DFT results

crystal, space group, method, result
orthorhombic TiRh2Al8, "Immm, no. 71", r²SCAN, main component Vzz of the EFG tensor at Ti -2.55 ×10²¹ V/m²; asymmetry parameter η of the Ti EFG tensor 0.96; Ti quadrupolar coupling magnitude 15.2 MHz; frequency of the uppermost Ti NQR line 2.94 MHz; main component Vzz of the EFG tensor at Rh -6.77 ×10²¹ V/m²; asymmetry parameter η of the Rh EFG tensor 0.20
monoclinic Mg2HfNbN4, "P2/m, no. 10", r²SCAN, main component Vzz of the EFG tensor at Hf 1.07 ×10²¹ V/m²; asymmetry parameter η of the Hf EFG tensor 0.07; Hf quadrupolar coupling magnitude 87.0 MHz; frequency of the uppermost Hf NQR line 18.6 MHz; main component Vzz of the EFG tensor at Nb 2.28 ×10²¹ V/m²; asymmetry parameter η of the Nb EFG tensor 0.40
rhombohedral Ti2PS2, "R-3m, no. 166", r2SCAN+rVV10, main component Vzz of the EFG tensor at S -0.91 ×10²¹ V/m²; asymmetry parameter η of the S EFG tensor 0.00; S quadrupolar coupling magnitude 1.52 MHz; frequency of the uppermost S NQR line 0.762 MHz
C13H16Ru, P-1, r2SCAN+rVV10, main component Vzz of the EFG tensor at Ru -6.06 ×10²¹ V/m²; asymmetry parameter η of the Ru EFG tensor 0.47; Ru quadrupolar coupling magnitude 67.4 MHz; frequency of the uppermost Ru NQR line 19.4 MHz
trigonal Ti(HPO3)2, "P-3, no. 147", r2SCAN+U+rVV10, main component Vzz of the EFG tensor at Ti 0.61 ×10²¹ V/m²; asymmetry parameter η of the Ti EFG tensor 0.00; Ti quadrupolar coupling magnitude 3.62 MHz; frequency of the uppermost Ti NQR line 0.775 MHz; main component Vzz of the EFG tensor at H 1.68 ×10²¹ V/m²; asymmetry parameter η of the H EFG tensor 0.00
tetragonal Nb2NiCu, "P4/mmm, no. 123", r²SCAN, main component Vzz of the EFG tensor at Nb -2.39 ×10²¹ V/m²; asymmetry parameter η of the Nb EFG tensor 0.11; Nb quadrupolar coupling magnitude 18.5 MHz; frequency of the uppermost Nb NQR line 3.08 MHz; main component Vzz of the EFG tensor at Ni -1.89 ×10²¹ V/m²; asymmetry parameter η of the Ni EFG tensor 0.00
monoclinic Ag2ZrS3, "C2/m, no. 12", r²SCAN, main component Vzz of the EFG tensor at Zr -4.78 ×10²¹ V/m²; asymmetry parameter η of the Zr EFG tensor 0.86; Zr quadrupolar coupling magnitude 20.3 MHz; frequency of the uppermost Zr NQR line 5.50 MHz
rhombohedral LaHf4Se8, "R-3m, no. 166", r2SCAN+rVV10, main component Vzz of the EFG tensor at La -4.18 ×10²¹ V/m²; asymmetry parameter η of the La EFG tensor 0.00; La quadrupolar coupling magnitude 20.8 MHz; frequency of the uppermost La NQR line 4.46 MHz
triclinic C32H36N8O2Tl2, "P-1, no. 2", r2SCAN+rVV10, main component Vzz of the EFG tensor at Tl -118 ×10²¹ V/m²; asymmetry parameter η of the Tl EFG tensor 0.09; main component Vzz of the EFG tensor at O 15.6 ×10²¹ V/m²; asymmetry parameter η of the O EFG tensor 0.99; O quadrupolar coupling magnitude 9.66 MHz; frequency of the uppermost O NQR line 2.56 MHz
tetragonal La2RuIn8, "P4/mmm, no. 123", r²SCAN, main component Vzz of the EFG tensor at La -0.17 ×10²¹ V/m²; asymmetry parameter η of the La EFG tensor 0.00; La quadrupolar coupling magnitude 0.847 MHz; frequency of the uppermost La NQR line 0.182 MHz; main component Vzz of the EFG tensor at Ru -1.43 ×10²¹ V/m²; asymmetry parameter η of the Ru EFG tensor 0.00
monoclinic Fe2Mo2O7(SeO3)2·H2O, "C2/c, no. 15", r2SCAN+U, main component Vzz of the EFG tensor at Fe -1.85 ×10²¹ V/m²; asymmetry parameter η of the Fe EFG tensor 0.44; main component Vzz of the EFG tensor at Mo 10.9 ×10²¹ V/m²; asymmetry parameter η of the Mo EFG tensor 0.92; Mo quadrupolar coupling magnitude 5.79 MHz; frequency of the uppermost Mo NQR line 1.55 MHz
orthorhombic Li2PdPb2, "Fddd, no. 70", r²SCAN, main component Vzz of the EFG tensor at Li 0.07 ×10²¹ V/m²; asymmetry parameter η of the Li EFG tensor 0.77; Li quadrupolar coupling magnitude 0.069 MHz; frequency of the uppermost Li NQR line 0.038 MHz; main component Vzz of the EFG tensor at Pd -0.34 ×10²¹ V/m²; asymmetry parameter η of the Pd EFG tensor 0.12
monoclinic neodymium orthophosphate (NdPO4), "P2_1/c, no. 14", r²SCAN, main component Vzz of the EFG tensor at P -1.03 ×10²¹ V/m²; asymmetry parameter η of the P EFG tensor 0.47
tetragonal CaCr4C4, "I4/m, no. 87", r²SCAN, main component Vzz of the EFG tensor at Ca 0.84 ×10²¹ V/m²; asymmetry parameter η of the Ca EFG tensor 0.00; Ca quadrupolar coupling magnitude 0.833 MHz; frequency of the uppermost Ca NQR line 0.179 MHz; main component Vzz of the EFG tensor at Cr 1.14 ×10²¹ V/m²; asymmetry parameter η of the Cr EFG tensor 0.16
tetragonal TmCrO4, "I4_122, no. 98", r2SCAN+U, main component Vzz of the EFG tensor at Cr 10.8 ×10²¹ V/m²; asymmetry parameter η of the Cr EFG tensor 0.40; Cr quadrupolar coupling magnitude 39.0 MHz; frequency of the uppermost Cr NQR line 20.0 MHz; main component Vzz of the EFG tensor at O -4.18 ×10²¹ V/m²; asymmetry parameter η of the O EFG tensor 1
Ta6S, C2/c, r²SCAN, main component Vzz of the EFG tensor at S 1.32 ×10²¹ V/m²; asymmetry parameter η of the S EFG tensor 0.68; S quadrupolar coupling magnitude 2.22 MHz; frequency of the uppermost S NQR line 1.19 MHz
monoclinic C12H12O2, "P2_1/c, no. 14", r2SCAN+rVV10, main component Vzz of the EFG tensor at O 17.3 ×10²¹ V/m²; asymmetry parameter η of the O EFG tensor 0.65; O quadrupolar coupling magnitude 10.7 MHz; frequency of the uppermost O NQR line 3.00 MHz
orthorhombic HfNb2Mo, "Immm, no. 71", r²SCAN, main component Vzz of the EFG tensor at Hf -9.49 ×10²¹ V/m²; asymmetry parameter η of the Hf EFG tensor 0.12; Hf quadrupolar coupling magnitude 774 MHz; frequency of the uppermost Hf NQR line 166 MHz; main component Vzz of the EFG tensor at Nb -1.17 ×10²¹ V/m²; asymmetry parameter η of the Nb EFG tensor 0.23
rhombohedral Zr3Ru4Zn, "R-3m, no. 166", r²SCAN, main component Vzz of the EFG tensor at Zn -0.28 ×10²¹ V/m²; asymmetry parameter η of the Zn EFG tensor 0.00; Zn quadrupolar coupling magnitude 0.821 MHz; frequency of the uppermost Zn NQR line 0.246 MHz
orthorhombic V2FeCo2, "Cmc2_1, no. 36", r²SCAN, main component Vzz of the EFG tensor at Fe -2.29 ×10²¹ V/m²; asymmetry parameter η of the Fe EFG tensor 0.91
triclinic Cu3Nb2O8, "P-1, no. 2", r2SCAN+U, main component Vzz of the EFG tensor at Nb 5.98 ×10²¹ V/m²; asymmetry parameter η of the Nb EFG tensor 0.88; Nb quadrupolar coupling magnitude 46.3 MHz; frequency of the uppermost Nb NQR line 7.21 MHz
SrMgRuGa2, P4/mmm, r²SCAN, main component Vzz of the EFG tensor at Sr 0.37 ×10²¹ V/m²; asymmetry parameter η of the Sr EFG tensor 0.00; Sr quadrupolar coupling magnitude 2.71 MHz; frequency of the uppermost Sr NQR line 0.451 MHz; main component Vzz of the EFG tensor at Mg -4.33 ×10²¹ V/m²; asymmetry parameter η of the Mg EFG tensor 0.00
trigonal BaMn2F6, "P-31m, no. 162", r2SCAN+U, main component Vzz of the EFG tensor at Ba -3.84 ×10²¹ V/m²; asymmetry parameter η of the Ba EFG tensor 0.00; Ba quadrupolar coupling magnitude 21.9 MHz; frequency of the uppermost Ba NQR line 11.0 MHz; main component Vzz of the EFG tensor at Mn 0.90 ×10²¹ V/m²; asymmetry parameter η of the Mn EFG tensor 0.00
IrBiSb, P21/c, r²SCAN, main component Vzz of the EFG tensor at Bi -23.9 ×10²¹ V/m²; asymmetry parameter η of the Bi EFG tensor 0.74; Bi quadrupolar coupling magnitude 244 MHz; frequency of the uppermost Bi NQR line 38.8 MHz; main component Vzz of the EFG tensor at Sb -19.1 ×10²¹ V/m²; asymmetry parameter η of the Sb EFG tensor 0.49
tetragonal WPd3Pt12, "P4/mmm, no. 123", r²SCAN, main component Vzz of the EFG tensor at W -1.18 ×10²¹ V/m²; asymmetry parameter η of the W EFG tensor 0.00
orthorhombic ScTiB4, "Immm, no. 71", r²SCAN, main component Vzz of the EFG tensor at Sc 1.28 ×10²¹ V/m²; asymmetry parameter η of the Sc EFG tensor 0.25; Sc quadrupolar coupling magnitude 6.81 MHz; frequency of the uppermost Sc NQR line 1.45 MHz; main component Vzz of the EFG tensor at Ti 2.51 ×10²¹ V/m²; asymmetry parameter η of the Ti EFG tensor 0.17
monoclinic LiTlBe2Cl6, "C2/c, no. 15", r2SCAN+rVV10, main component Vzz of the EFG tensor at Li -0.177 ×10²¹ V/m²; asymmetry parameter η of the Li EFG tensor 0.62; Li quadrupolar coupling magnitude 0.171 MHz; frequency of the uppermost Li NQR line 0.091 MHz; main component Vzz of the EFG tensor at Tl 3.94 ×10²¹ V/m²; asymmetry parameter η of the Tl EFG tensor 0.02
hexagonal La5B3O13, "P6_3/m, no. 176", r²SCAN, main component Vzz of the EFG tensor at B 0.04 ×10²¹ V/m²; asymmetry parameter η of the B EFG tensor 0.04; B quadrupolar coupling magnitude 0.041 MHz; frequency of the uppermost B NQR line 0.021 MHz
Y2AgSe, R-3m, r2SCAN+rVV10, main component Vzz of the EFG tensor at Y 0.02 ×10²¹ V/m²; main component Vzz of the EFG tensor at Ag -8.83 ×10²¹ V/m²; asymmetry parameter η of the Ag EFG tensor 0.00; main component Vzz of the EFG tensor at Se -0.33 ×10²¹ V/m²; asymmetry parameter η of the Se EFG tensor 0.00
tetragonal CoNi15Zn4, "P4/mmm, no. 123", r²SCAN, main component Vzz of the EFG tensor at Co 3.27 ×10²¹ V/m²; asymmetry parameter η of the Co EFG tensor 0.00; Co quadrupolar coupling magnitude 33.2 MHz; frequency of the uppermost Co NQR line 7.12 MHz
TiRhIrCu, Pmmm, r²SCAN, main component Vzz of the EFG tensor at Ti 1.53 ×10²¹ V/m²; asymmetry parameter η of the Ti EFG tensor 0.91; Ti quadrupolar coupling magnitude 9.11 MHz; frequency of the uppermost Ti NQR line 1.78 MHz; main component Vzz of the EFG tensor at Rh -6.62 ×10²¹ V/m²; asymmetry parameter η of the Rh EFG tensor 0.44
hexagonal Zr3IrPt2Al3, "P-62m, no. 189", r²SCAN, main component Vzz of the EFG tensor at Zr -3.72 ×10²¹ V/m²; asymmetry parameter η of the Zr EFG tensor 0.70; Zr quadrupolar coupling magnitude 15.8 MHz; frequency of the uppermost Zr NQR line 4.40 MHz; main component Vzz of the EFG tensor at Al -1.38 ×10²¹ V/m²; asymmetry parameter η of the Al EFG tensor 0.72